Calculated properties

Q: What does r²SCAN give for the Nb-Ru-Ir compound Nb4Ru4Ir [I4/mmm]?
A: The Nb–Ir nearest-neighbor distance is 2.63 angstrom and the Nb–Ru nearest-neighbor distance is 2.71 angstrom.

Q: What does r²SCAN+rVV10 give for C6H16AuBF4N4 [C2/c]?
A: The energy separation between the two highest valence bands is 1.18 eV.

Task: estimate the r²SCAN result for Sr2PdZn2 [C2/m].
Answer: shear modulus 13.9 GPa, elastic modulus 37.1 GPa, negative ratio of transverse to axial strain 0.33, mass per unit volume 5.24 g cm⁻³, bulk modulus of elasticity 36.3 GPa and universal anisotropy factor AU 1.0

Task: estimate the r²SCAN result for the Ba-Mg-Zn compound Ba2Mg3Zn4 [Cmce].
Answer: ħω_p (intraband, unscreened) 2.77 eV, lowest bare plasma energy over all polarisations 2.63 eV, energy of the lowest-lying plasmon 10.00 eV, localised surface plasmon Q factor (−ε1/ε2) for 633 nm light 0.86, solar absorptance of an opaque sample 31 % and visible light transmittance of a 10 nm film 32 %